Simulation summary

## Hf3GeAs2 in Immm
DFT-r2SCAN results
unscreened intraband plasma energy: 5.58 eV
smallest principal value of unscreened ħω_p: 5.34 eV
energy of the lowest plasmon mode: 19.20 eV
αs (opaque sample): 49 %
T_lum (film thickness 10 nm): 34 %
width of the hyperbolic region: 0.00 eV

## monoclinic SrCuNpSe4 (strontium copper neptunium selenide) in P21/m
DFT-HSE06 results
theoretical bandgap energy: 0.00 eV